Computed values

- CaMgCd2Te4 (I-4): DFT-r2SCAN calculated least direct gap 2.18 eV
- Li6 O2 Te1 (No. 162): DFT-HSE06 calculated least direct gap 3.61 eV, calculated band gap with spin-orbit coupling 3.38 eV, density 2.53 g/cm³, energy above competing phases 16 meV/atom
- Be2 Mg4 N6 Sr3 (No. 12): DFT-HSE06 calculated least direct gap 3.09 eV, calculated band gap with spin-orbit coupling 2.76 eV
- LiCaPrBONTe2 (C2): r²SCAN+rVV10 (remark: 4f levels left out) calculated least direct gap 2.79 eV
- Ca2 Mn1 O4 (No. 55): DFT-HSE06 calculated least direct gap 3.49 eV, density 4.04 g/cm³, energy above competing phases 53 meV/atom; vs observed: Ca2 Mn1 O4 (K2NiF4 type, I4/mmm): density = 4.067 g/cm³ (powder, 298 K, from measured lattice constants, X-ray density)
- PbTiSnO6 (P42nm): DFT-HSE06 calculated least direct gap 2.99 eV
- N4 Sr4 Ta1 (No. 2): DFT-HSE06 calculated least direct gap 0.66 eV, calculated band gap with spin-orbit coupling 0.40 eV
- Cu3 Nb1 O4 (No. 121): DFT-HSE06 calculated least direct gap 1.44 eV, calculated band gap with spin-orbit coupling 1.35 eV